With r2SCAN+SOC, we obtain for an Ag<sub>3</sub>Ga<sub>2</sub>(10-11) slab (R-3, No. 148) (film thickness 12.0 Å) an electron work function of 4.39 eV.

Calculations on an AuCaGaIn(100) slab (C2/m, No. 12) (film thickness 15.6 Å) with BEEF-vdW yield an electron work function of 3.38 eV.

With PBEsol, we obtain for an Au<sub>2</sub>Ca<sub>2</sub>Zn(100) slab (P4/mbm, No. 127) (film thickness 11.0 Å) an electron work function of 2.89 eV.

With HSE06, we obtain for v<sub>Ti</sub>[0] in a sheet of Se<sub>10</sub>Sn<sub>2</sub>Ti<sub>2</sub>Zr (simulation box of 30 atoms) (remark: doubtful: the run may have ended in a false, metastable or unconverged electronic or spin state) an electron work function of 6.15 eV.

With WC, we obtain for a Ge<sub>2</sub>Pt(110) slab (Pnnm, No. 58) (film thickness 4.2 Å) (remark: doubtful) an electron work function of 4.84 eV.

Calculations on a (001)-oriented film of Fe<sub>4</sub>Sn<sub>6</sub>Y (~9 Å thick, indexed on the ordered crystal's axes) with HISS (remark: doubtful) yield an electron work function of 4.63 eV.

Calculations on a (10-10)-oriented film of CrGeTa (~12 Å thick, indexed on the ordered crystal's axes) with HISS (remark: doubtful) yield an electron work function of 4.36 eV.

Calculations on a CuInNi<sub>2</sub>(100) slab (I4/mmm, No. 139) (film thickness 3.8 Å) with r2SCAN yield an electron work function of 4.53 eV.

Calculations on a Ge<sub>2</sub>TaTi<sub>2</sub>(100) slab (P4/mbm, No. 127) (film thickness 6.8 Å) with PBEsol yield an electron work function of 4.18 eV.

With PBEsol, we obtain for a Ca<sub>2</sub>Cu<sub>3</sub>Ga(10-10) slab (P6<sub>3</sub>/mmc, No. 194) (film thickness 13.8 Å) an electron work function of 2.52 eV.

With r2SCAN, we obtain for a S<sub>3</sub>Sr<sub>4</sub>(10-11) slab (R-3m, No. 166) (film thickness 3.6 Å) an electron work function of 2.67 eV.

With optB86b-vdW, we obtain for an Au<sub>2</sub>Ga<sub>2</sub>Y(100) slab (I4/mmm, No. 139) (film thickness 7.9 Å) an electron work function of 4.32 eV.

Calculations on a (100)-oriented film of Au<sub>2</sub>Zr (about 7 Å thick, with silver in place of the outermost gold) with HSE12s yield an electron work function of 3.73 eV.

Calculations on a L12 Rh<sub>3</sub>Ti(111) slab (film thickness 8.8 Å) with HSEsol yield an electron work function of 4.72 eV.

With HSE06, we obtain for an Al<sub>2</sub>CFe<sub>2</sub>La<sub>2</sub>(010) slab (C2/m, No. 12) (film thickness 10.5 Å) an electron work function of 3.52 eV.

With r2SCAN, we obtain for the (110) surface of Ti5NiGa4 (P4/mmm) (7.8 Å film) an electron work function of 4.08 eV.